DFT results

- Sc4La3GaO12 (P-1, triclinic): PBEsol (remark: without LO-TO splitting) highest zone-center phonon 681 cm-1
- Na2Bi2O2SSe (P4mm): r²SCAN+D3(BJ) (remark: without LO-TO splitting) highest zone-center phonon 456 cm-1
- SrPt2Hg3 (P6/mmm, hexagonal), sheared by +2.25% between the [0001] and [11-20] axes: MACE-MPA-0 (machine-learned potential) (remark: without LO-TO splitting) highest zone-center phonon 148 cm-1
- Ba4Zn (I4/m, tetragonal): HSE06 (remark: without LO-TO splitting) highest zone-center phonon 93 cm-1